Simulation summary

formula; space group; case; functional; remark; result
CsI2; C2/m, monoclinic; -; MACE-MPA-0+D3(BJ) (machine-learned potential); -; volume 54 Å³/atom
F6Ga2KRb; P1, triclinic; -; DFT (r2SCAN); -; "density 3.472 g/cm³; mean distance to the nearest neighbour 2.004 Å; lattice constant a 4.524 Å; lattice constant b 6.538 Å; lattice constant c 6.629 Å; mean distance from Rb to its 8 nearest neighbours 2.883 Å"
AlGa3Ge4Pt4; P-43m, cubic; -; DFT-PBEsol; -; volume 18 Å³/atom
BaSrAgBi; F-43m; -; HISS; doubtful: the gap is so narrow that the bands may be inverted; hole mass (harmonic mean over directions) 0.148 m_e
Nb2W; I4/mmm, tetragonal; -; DFT (r2SCAN); -; volume 17 Å³/atom
cubic BaMoO3; -; -; DFT (r2SCAN); without LO-TO splitting; highest zone-center phonon 532 cm-1
Al2B4N3P3; C222, orthorhombic; -; DFT (r2SCAN); -; electron effective mass 0.23 m_e
Hg2SSe3Te2; Cm, monoclinic; -1.5% isotropic strain within the (001) plane; r2SCAN+D3(BJ); without LO-TO splitting; highest zone-center phonon 305 cm-1
CdTiSeO6; P312; on the lattice of CdTiTeO6; B3LYP; -; computed band gap 2.9 eV
Be2Cd3SeS4; Cm; -; DFT (r2SCAN); -; electron effective mass 0.23 m_e
AsBaO6Rh; P312, trigonal; -; DFT (r2SCAN); -; formation energy -1.6 eV/atom
Cl6CsInK2; R-3, rhombohedral; -; Hartree-Fock; -; volume 38 Å³/atom
Hf2Pt2GeSn; R3m; -; PET-MAD-S 1.6 (machine-learned potential); -; volume 20 Å³/atom
HfZrTaN3; C2/c; -; r2SCAN+rVV10; doubtful: the cell and its end members may not have kept one structure; energy of mixing from Hf2TaN3 and Zr2TaN3 in the Immm structure -1.218 meV/atom
hexagonal B2Ta; -; -1.2% isotropic strain within the (10-10) plane; SCAN; -; "density of states within about 0.2 eV of the Fermi level 0.315 states/eV per atom; mean Fermi velocity 9.314 10⁵ m/s; energy relative to the unstrained cell 6.101 meV/atom; mean in-plane stress, positive in tension -8.230 GPa"
FrAu2CuSe2; C2/m; +2% uniaxial strain along [010], other dimensions held; DFT (r2SCAN); -; "mean distance to the nearest neighbour 2.582 Å; shortest distance from Fr to its first shell of neighbours 3.713 Å; longest distance from Fr to its first shell of neighbours 4.656 Å"
Cs2TaNbO6; Amm2; -; SOGGA; doubtful: it includes the strain energy of another functional's geometry; formation energy -2.4 eV/atom
AsBaLi2P; I4mm, tetragonal; -; SOGGA; -; volume 20 Å³/atom
fluorite-type CoSi2; Fm-3m, cubic; -2% uniaxial deformation along [111]; DFT (LDA); -; "density of states within about 0.2 eV of the Fermi level 0.333 states/eV per atom; mean Fermi velocity 7.528 10⁵ m/s; energy relative to the unstrained cell 4.414 meV/atom; uniaxial stress, positive in tension -5.577 GPa"
Br3ClCsMgRb; Imm2, orthorhombic; -; hybrid DFT (HSE06); -; computed band gap 5.2 eV
La2N; P4/mmm; -; DFT (r2SCAN); -; "resistivity from phonons at 300 K (in the basal plane) 50.13 μΩ cm; resistivity from phonons at 300 K (along c) 75.32 μΩ cm; electron-phonon coupling constant λ 1.119; electrons' mean free path at 300 K 2.256 nm"
H6RbRuY; F-43m, cubic; -; hybrid DFT (HSE06); doubtful; hole mass (harmonic mean over directions) 4.292 m_e
A15 PtTa3; -; -; EAM (force field); without LO-TO splitting; highest zone-center phonon 213 cm-1
N4SiSnZn2; I-4, tetragonal; -; MACE-MPA-0 (machine-learned potential); -; bulk modulus 148 GPa